When WB2 (R-3m, rhombohedral) is calculated with DFT-PBEsol, the formation enthalpy is -0.38 eV/atom.
We ran DFT-r2SCAN on Co2CuAl2 (I4mm, tetragonal) and found that its calculated band gap E_g is 0.00 eV.
We ran DFT-PBEsol on Zr4Ta2BiSb (P4/mmm, tetragonal) ((2+2) SL) and found that its calculated band gap E_g is 0.00 eV.
When RbKCu2C4 (Pmmm, orthorhombic) ((2+2) SL) is calculated with DFT-PBEsol, the strong optical absorption onset E_onset at 10 μm⁻¹ is 2.230 eV, the reflectance at 589 nm is 21.26 %, the refractive index n (λ = 589 nm) is 2.690, the optical constant k at λ = 589 nm is 0.222, the refractive index n (λ = 193 nm) is 1.545 and the optical constant k at λ = 193 nm is 0.547.